Simulation summary

| crystal | space group | theory | result |
|---|---|---|---|
| NaSi2N3 | Cmc21, orthorhombic | r²SCAN+rVV10 | conduction-band effective mass 0.42 mₑ |
| SrZn5 | P6/mmm, hexagonal | r2SCAN | room-temperature resistivity 15.2 μΩ-cm |
| Ca2Pt2In | C2/c | r2SCAN | flat-surface solar absorptance 43 %; negative of the ratio of the real to the imaginary part of the permittivity at 633 nm 0.11; R at 633 nm 55 %; T_vis (daylight, 10 nm thick film) 30 % |
| Cs2Rh2Cd4Br | P4/mmm, tetragonal | r2SCAN | total magnetic moment per atom 0.00 μ_B/atom |
| Co2H | Pn-3m, cubic | r2SCAN | maximum magnetic moment on an individual atom 1.49 μ_B; μ0M 1.45 T; absolute spin polarisation at the Fermi level 84 %; min(E_non-FM) − EFM 130 meV per magnetic atom |
| NiGa2Se4 | I4/m, tetragonal | r2SCAN | ion-clamped dielectric constant 9.13 |
| Li2TiBr6 | P-31m | r²SCAN+rVV10 | total magnetic moment per atom 0.00 μ_B/atom |
| NaPbOBr | P4/nmm | r²SCAN+rVV10 | total magnetic moment per atom 0.00 μ_B/atom |